First-principles data

Crystal & Space group & Method & Result \\
\hline
BaGaSi & P-6m2 & r2SCAN+rVV10 & ρ_calc 4.93 g cm⁻³; signed distance to the hull of all other phases (positive above) -9 meV/atom; cohesive energy per atom 3.93 eV/atom; density of states at the Fermi energy 0.40 per eV per atom \\
CaCeSi4 & P6/mmm & r2SCAN meta-GGA & ρ_calc 4.08 g cm⁻³; signed distance to the hull of all other phases (positive above) 80 meV/atom; cohesive energy per atom 4.59 eV/atom; density of states at the Fermi energy 0.74 per eV per atom \\
InReZr2 & P4/mmm & r2SCAN meta-GGA & ρ_calc 10.20 g cm⁻³; density of states at the Fermi energy 0.262 per eV per atom \\
BiTh & Fm-3m & r2SCAN meta-GGA & ρ_calc 10.71 g cm⁻³; signed distance to the hull of all other phases (positive above) -3 meV/atom; cohesive energy per atom 4.86 eV/atom; density of states at the Fermi energy 0.82 per eV per atom \\
AsCsO2 & P212121 & r2SCAN+rVV10 & ρ_calc 4.30 g cm⁻³; signed distance to the hull of all other phases (positive above) 7 meV/atom; cohesive energy per atom 4.05 eV/atom \\
ZrCu2Be3 & P6/mmm & r2SCAN meta-GGA & ρ_calc 5.81 g cm⁻³; signed distance to the hull of all other phases (positive above) -4 meV/atom; cohesive energy per atom 4.40 eV/atom; density of states at the Fermi energy 0.30 per eV per atom \\
F3P4Rb3 & P2/m & r2SCAN+rVV10 & ρ_calc 3.72 g cm⁻³; signed distance to the hull of all other phases (positive above) 58 meV/atom; cohesive energy per atom 3.63 eV/atom \\
ThCuSi & P63/mmc & r2SCAN meta-GGA & ρ_calc 8.85 g cm⁻³; signed distance to the hull of all other phases (positive above) -58 meV/atom; cohesive energy per atom 5.52 eV/atom; density of states at the Fermi energy 0.80 per eV per atom \\
Cl4LiNaZn & Pc & r2SCAN meta-GGA & ρ_calc 2.14 g cm⁻³; signed distance to the hull of all other phases (positive above) 32 meV/atom; cohesive energy per atom 3.09 eV/atom \\
LaPS & Pnma & r2SCAN+rVV10 & ρ_calc 4.85 g cm⁻³; signed distance to the hull of all other phases (positive above) -70 meV/atom; cohesive energy per atom 5.54 eV/atom \\
AgSb2Te4Tl & R-3m & r2SCAN meta-GGA & ρ_calc 7.09 g cm⁻³; cohesive energy per atom 2.56 eV/atom \\
LiSn3 & R-3m & r2SCAN meta-GGA & ρ_calc 5.05 g cm⁻³; signed distance to the hull of all other phases (positive above) 50 meV/atom; cohesive energy per atom 2.92 eV/atom; density of states at the Fermi energy 0.06 per eV per atom \\